compound, space group, case, method, coherence fraction κC/(κP + κC) at 300 K from r2SCAN BTE calculations with one element's mass modified [%], "four-phonon contribution to the total scattering rate of heat-carrying phonons at 300 K with one element's mass modified (BTE, r2SCAN) [%]", phonon MFP at 50% κL accumulation at 300 K from the r2SCAN BTE with the atomic mass of one element modified [nm], "a-axis lattice thermal conductivity κ_lat at 300 K with mass substitution on one element (r2SCAN, phonon BTE) [W/(m·K)]", "κl,b (300 K, BTE, r2SCAN, mass substitution on one element) [W/(m·K)]", "κph ∥ c (300 K, phonon BTE, DFT-r2SCAN, modified mass for one element) [W/(m·K)]"
Sr2AsCl, R-3m, "temperature: 300, mass of: As, mass: 31.0", "Boltzmann equation in r2SCAN+rVV10, with As's mass set to 31", 4.49, 24.0, 8.6, 2.11, 2.11, 1.30
brownmillerite Al2Ca2O5, -, "temperature: 300, mass of: Ca, mass: 87.6", "Boltzmann equation in r2SCAN, with Ca's mass set to 87.6", 13.35, 13.1, 48.9, 4.05, 4.76, 5.96
MgTe, F-43m, "temperature: 300, mass of: Mg, mass: 112.4", "Boltzmann equation in r2SCAN, with Mg's mass set to 112.4", 1.00, 17.0, 104.5, 9.21, 9.21, 9.21
rhombohedral InZnAsTe, No. 160, "temperature: 300, mass of: Te, mass: 79.0", "Boltzmann equation in r2SCAN+rVV10, with Te's mass set to 79", 0.56, 15.0, 189.0, 14.12, 14.12, 11.26
hexagonal InTe, No. 194, "temperature: 300, mass of: In, mass: 27.0", "Boltzmann equation in r2SCAN+rVV10, with In's mass set to 27", 0.00, 18.0, 70.2, 12.10, 12.10, 1.60
monoclinic SnZnSbP, No. 9, "temperature: 300, mass of: P, mass: 121.8", "Boltzmann equation in r2SCAN+rVV10, with P's mass set to 121.8", 0.79, 10.4, 165.7, 13.26, 12.88, 13.66
Zn2Ge3O8, C2/m, "temperature: 300, mass of: Ge, mass: 118.7", "Boltzmann equation in r2SCAN, with Ge's mass set to 118.7", 2.22, 4.5, 104.7, 11.88, 14.45, 16.86
tetragonal BeZnSi2N4, No. 82, "temperature: 300, mass of: Zn, mass: 28.0", "Boltzmann equation in r2SCAN, with Zn's mass set to 28", 0.16, 1.9, 192.4, 72.40, 72.40, 88.80
tetragonal AlZn2CuSe4, No. 121, "temperature: 300, mass of: Se, mass: 127.6", "Boltzmann equation in r2SCAN, with Se's mass set to 127.6", 1.04, 16.3, 172.5, 10.08, 10.08, 10.79
tetragonal CdBeGe2As4, No. 82, "temperature: 300, grain: 20, mass of: Be, mass: 72.6", "Boltzmann equation in r2SCAN, with Be's mass set to 72.6", 0.85, 7.1, 169.6, 11.65, 11.65, 10.80
Sc2Si2O7, P21/m, "temperature: 300, grain: 20, mass of: Sc, mass: 88.9", "Boltzmann equation in r2SCAN, with Sc's mass set to 88.9", 13.12, 7.1, 29.7, 4.26, 4.08, 3.83
tetragonal ordered Cd0.75Zn0.25Te, No. 121, "temperature: 300, mass of: Zn, mass: 200.6", "Boltzmann equation in r2SCAN+rVV10, with Zn's mass set to 200.6", 2.72, 25.8, 137.8, 4.06, 4.06, 3.77
rhombohedral AlScCO, No. 166, "temperature: 300, mass of: O, mass: 160.0", "Boltzmann equation in r2SCAN, with O's mass set to 160", 1.80, 5.4, 40.8, 13.57, 13.57, 9.37
tetragonal ordered Mg0.25Hg0.25Zn0.5Se, No. 121, "temperature: 300, mass of: Hg, mass: 65.4", "Boltzmann equation in r2SCAN, with Hg's mass set to 65.4", 3.00, 26.0, 64.8, 4.53, 4.53, 3.56
monoclinic Cu3PSe2S2, No. 5, "temperature: 300, mass of: P, mass: 200.0", "Boltzmann equation in r2SCAN, with P's mass set to 200", 2.82, 12.8, 117.4, 4.59, 3.86, 4.14
ilmenite NaSbO3, R-3, "temperature: 300, mass of: Na, mass: 54.9", "Boltzmann equation in r2SCAN, with Na's mass set to 54.9", 2.85, 10.2, 43.0, 9.50, 9.50, 3.14
orthorhombic SiS2, No. 72, "temperature: 300, mass of: S, mass: 79.0", "Boltzmann equation in r2SCAN+rVV10, with S's mass set to 79", 1.00, 21.2, 31.6, 0.72, 0.80, 24.37
orthorhombic Nb2CaO4, No. 57, "temperature: 300, mass of: Ca, mass: 137.3", "Boltzmann equation in r2SCAN, with Ca's mass set to 137.3", 1.16, 2.9, 36.3, 30.25, 8.03, 28.76
monoclinic Al2SrO4, -, "temperature: 300, mass of: Sr, mass: 40.1", "Boltzmann equation in r2SCAN, with Sr's mass set to 40.1", 21.14, 9.0, 34.7, 3.31, 2.84, 3.08
Sc2In4O9, P-3c1, "temperature: 300, mass of: Sc, mass: 114.8", "Boltzmann equation in r2SCAN, with Sc's mass set to 114.8", 5.97, 4.7, 101.4, 12.88, 12.88, 13.37
orthorhombic SnCaBa, No. 62, "temperature: 300, mass of: Ca, mass: 87.6", "Boltzmann equation in r2SCAN+rVV10, with Ca's mass set to 87.6", 6.17, 7.7, 22.6, 1.40, 1.84, 1.49
trigonal GaSrGeH, No. 156, "temperature: 300, grain: 20, mass of: Ge, mass: 124.0", "Boltzmann equation in r2SCAN+rVV10, with Ge's mass set to 124", 1.06, 7.7, 31.2, 8.50, 8.50, 4.76
hexagonal WZnN2, No. 194, "temperature: 300, grain: 50, mass of: W, mass: 96.0", "Boltzmann equation in r2SCAN, with W's mass set to 96", 1.31, 14.9, 14.7, 20.26, 20.26, 5.66
tetragonal Cd2GeS4, No. 121, "temperature: 300, mass of: Cd, mass: 200.6", "Boltzmann equation in r2SCAN, with Cd's mass set to 200.6", 1.38, 17.6, 137.0, 3.31, 3.31, 4.43